Simulation summary

1. InGa₃Te₂Se₂ [P3m1], neutral gallium self-interstitial, 32-atom cell, from the pure elements: vdW-DF-C09 (remark: doubtful: it includes the strain energy of another functional's geometry) defect formation energy 1.34 eV
2. TiWRh2 [P4/mmm], (110) surface, 9.8 Å film: rev-vdW-DF2 electronic density of states near the Fermi level (within about 0.2 eV) 1.095 states/eV per atom